Within r²SCAN, Fe$_5$Th (P6/mmm) is found to have a density of 9.27 g/cm³, a cohesive energy of 4.86 eV/atom and a states at Fermi level of 0.704 per eV per atom.

Pd3Sb (Fm-3m) was studied in r²SCAN, where its density equals 11.26 g/cm³, its energy above competing phases equals 57 meV/atom, its cohesive energy equals 4.08 eV/atom and its states at Fermi level equals 0.44 per eV per atom.

lithium pertechnetate (Fd-3m) was studied in r²SCAN, where its electronic permittivity equals 2.88, its lowest optical vibration equals 95 cm⁻¹, its highest vibration at Γ, with the longitudinal shift equals 993 cm⁻¹ and its width of negative permittivity between 770 and 1250 cm⁻¹ equals 62 cm⁻¹.

Within HSE, F$_{12}$Hg$_3$K$_2$Sn$_2$ (C2/m) is found to have a calculated band gap of 3.25 eV.

CMo$_2$Si$_3$Ti$_3$ (P6$_3$/mcm) was studied in PBEsol, Reuss's bound at 300 K, where its Reuss bulk modulus at 300 K by PBEsol equals 198.1 GPa.

Ba$_6$HgSn$_2$ (P-62m) was studied in GGA-PBE, where its density equals 5.24 g/cm³, its energy above competing phases equals 70 meV/atom, its cohesive energy equals 2.46 eV/atom and its states at Fermi level equals 1.25 per eV per atom.

indium selenoiodide (Pnnm) was studied in HSE06+D3, where its calculated least direct gap equals 1.63 eV, its density equals 5.39 g/cm³ and its energy above competing phases equals 24 meV/atom. In experiments on InSeI (tetragonal, I41/a), the density is 4.69 g/cm³ (experimental density, not X-ray).

Within r²SCAN+rVV10, from the Fermi surface, Ni$_4$P$_2$Y (P4$_2$/mnm) is found to have a mean plasma frequency of 2.70 eV.

Within linear response in PBEsol, BiLa$_3$N (Pm-3m) is found to have an electron-phonon coupling λ of 0.84.

Within GGA-PBEsol, MgS$_2$Zr (P4/mmm) is found to have a formation energy of -1.38 eV/atom.

SrCeN2 (R-3m) (temperature: 300) was studied in Boltzmann equation in PET-OMat, on a structure that the potential relaxed and DFT didn't, where its share of the lattice thermal conductivity that is tunnelling between modes at 300 K by the Boltzmann equation in a learned potential equals 4 %, its share of the heat-carrying phonons' scattering that is by four-phonon collisions at 300 K by the Boltzmann equation in a learned potential equals 7 % and its free path beyond which half of the heat is carried at 300 K by the Boltzmann equation in a learned potential equals 12.4 nm.

Within r²SCAN's bands with HSE06's correction to the gap (with spin-orbit coupling), KLi$_3$Se$_4$Ti (R3m) (temperature: 600, doping: 21) is found to have a calculated band gap with spin-orbit coupling, negative for an overlap of 3.28 eV.